DFT results

Within LDA, Al5CuRu4 [P4/mmm, no. 123] is found to have a near-Fermi-level density of states (DOS, window half-width ≈ 0.2 eV) of 0.567 states/eV per atom. the Cu5Ag2 (11-20) surface [R-3m, no. 166] (4.0 Å thick film) was studied in HSE (remark: doubtful), where its near-Fermi-level density of states (DOS, window half-width ≈ 0.2 eV) equals 0.192 states/eV per atom. Within SG4, In2Sc6O [Fm-3m, no. 225] is found to have a near-Fermi-level density of states (DOS, window half-width ≈ 0.2 eV) of 1.080 states/eV per atom. Within GGA-PBEsol, Ta3Ni4 [I4/mmm] is found to have a near-Fermi-level density of states (DOS, window half-width ≈ 0.2 eV) of 0.514 states/eV per atom, a polycrystalline shear modulus in the Voigt-Reuss-Hill approximation of 87.76 GPa, an E_Hill of 233.9 GPa, an elastic stiffness coefficient c11 of 300.2 GPa, an elastic stiffness coefficient c12 of 215.6 GPa and an elastic stiffness coefficient c13 of 173.5 GPa. the AlMn (110) surface [Pm-3m, no. 221] (10.3 Å thick film) was studied in GGA-PBEsol, where its near-Fermi-level density of states (DOS, window half-width ≈ 0.2 eV) equals 0.936 states/eV per atom, its spin polarization near the Fermi level equals -54.63 % and its maximum local spin moment equals 2.679 μB. L12 PtFe3 [Pm-3m, no. 221] was studied in N12, where its near-Fermi-level density of states (DOS, window half-width ≈ 0.2 eV) equals 1.155 states/eV per atom, its average Fermi velocity equals 2.790 10⁵ m/s, its spin polarization near the Fermi level equals -64.72 % and its maximum local spin moment equals 2.641 μB. Experiment gives it an ordered moment of 2.7 μB (Cu3Au type, for Fe, 4.2 K, atomically ordered). A (110)-oriented film of AlNiSc2 (thickness t ≈ 9 Å) was studied in r²SCAN, where its near-Fermi-level density of states (DOS, window half-width ≈ 0.2 eV) equals 0.770 states/eV per atom. Within GGA-PBEsol, a (100)-oriented film of AlGa3Zr3 (~10 Å thick, indexed on the ordered crystal's axes) is found to have a near-Fermi-level density of states (DOS, window half-width ≈ 0.2 eV) of 0.471 states/eV per atom.